First-principles data

Task: estimate the r2SCAN result for one impact of a neutral 25 eV Ar atom on α-quartz SiO2(0001) with 9.7 geminal silanols per nm², after 6.3 exchanges per nm² of OH for F (incident along the normal, on a line that passes 0.42 Å from F at the top and 1.70 Å from H 0.1 Å below the top, slab at 0 K) (remark: not checked against measurements; one trajectory, not a mean).
Answer: post-impact energy of the relaxed slab and all species leaving it, kinetic energy excluded, with respect to the original slab and the isolated projectile 3.94 eV

Task: estimate the RPBE on r²SCAN geometries result for one impact of a neutral 5 eV H atom on Si(100)-(2×1), with one Br on each dimer atom (incident along the normal, aimed at a point 0.1 Å from the highest Si atom, on a line that passes 0.77 Å from Br 2.1 Å above the top and 0.10 Å from Si at the top, slab at 0 K) (remark: not checked against measurements; a longer run might end differently; one trajectory, not a mean).
Answer: residual energy change of the relaxed slab with the H and everything it emitted, at rest, versus the pristine slab and the isolated projectile -0.46 eV

Q: What does r2SCAN give for one impact of a neutral 50 eV Ar atom on pristine Cu(111) (approach at 30° from perpendicular, extrapolated incoming path passing two first-layer Cu atoms at 0.44 and 1.77 Å, target temperature 0 K) (remark: not checked against measurements; one trajectory, not a mean)?
A: The post-impact energy of the relaxed slab and all species leaving it, kinetic energy excluded, with respect to the original slab and the isolated projectile is 1.82 eV.

Q: What does r²SCAN+rVV10 on r²SCAN geometries give for one impact of a neutral 5 eV O atom on (100) face of TiN with no adsorbed species (at normal incidence, lateral offsets 1.08 Å from N at the top and 1.12 Å from Ti 0.2 Å down from the top, surface at 0 K) (remark: not checked against measurements; one trajectory, not a mean)?
A: The residual energy change of the relaxed slab with the O and everything it emitted, at rest, versus the pristine slab and the isolated projectile is -6.05 eV.

Task: estimate the r²SCAN+rVV10 on r²SCAN geometries result for one impact of a neutral 5 eV Cl atom on bare (0001) surface of β-Si3N4 in a reconstructed form (normal incidence, impact line 1.78 Å from a N atom 0.8 Å below the top and 0.46 Å from a Si atom 1.9 Å below the top, slab at 0 K) (remark: not checked against measurements; one trajectory, not a mean).
Answer: residual energy change of the relaxed slab with the Cl and everything it emitted, at rest, versus the pristine slab and the isolated projectile -3.42 eV

Task: estimate the PBEsol on r²SCAN geometries result for one impact of a neutral 25 eV Ar atom on initially bare W(110), after adding 14.2 F per nm² (incident along the normal, aimed at a point 0.1 Å from the highest W atom, on a line that passes 1.27 Å from F 1.6 Å above the top and 1.48 Å from F 1.6 Å above the top, slab at 0 K) (remark: not checked against measurements; one trajectory, not a mean).
Answer: post-impact energy of the relaxed slab and all species leaving it, kinetic energy excluded, with respect to the original slab and the isolated projectile 10.22 eV